DFT results

Ag₂AsS₃ in Imm2 (-1.5% equibiaxial strain in (100)) was studied in LDA, where its E_strain equals 2.975 meV atom⁻¹ and its average in-plane normal stress (+ tensile, − compressive) equals -1.450 GPa.
Within AM05, SnHfO₄ in Cmmm (-4.5% equibiaxial strain in (001)) is found to have a calculated direct gap Eg,dir of 2.653 eV.
LaSc3Se4O4 in C2 was studied in HSE06 (remark: doubtful), where its electron effective mass equals 0.36 m₀.
Within PBEsol, VPt5 in P4/mmm is found to have a softest optical mode frequency at q = 0 (negative if unstable) of 51.46 cm⁻¹.
Within PBEsol, SiPdGe in P-62m is found to have an E_f of -0.04 eV atom⁻¹.
TiGe in Imm2 (at the lattice parameters of SnGe) was studied in r²SCAN (remark: without LO-TO splitting), where its highest optical phonon frequency at Γ equals 327 cm⁻¹.
Within r²SCAN, Hf₂Sc₂O₇ in Fd3̄m (remark: without LO-TO splitting) is found to have a highest optical phonon frequency at Γ of 827 cm⁻¹.
Within PET-OMat-S (machine-learned potential), AuPdCa₂ in Fm3̄m (-0.5% equibiaxial strain in (110)) (remark: without LO-TO splitting) is found to have a highest optical phonon frequency at Γ of 205 cm⁻¹.